Compound & Space group & Case & Method & Wavenumber of the lowest-lying optical phonon at the Brillouin zone centre (negative if imaginary) [1/cm] \\
\hline
ordered AlP0.5Sb0.5 & R3m & P = 6 GPa & r²SCAN & 69.37 \\
SiO2 (silicon(IV) oxide) & P6_322 & -1.2% (0001) biaxial strain & Tersoff (force field) & -185.0 \\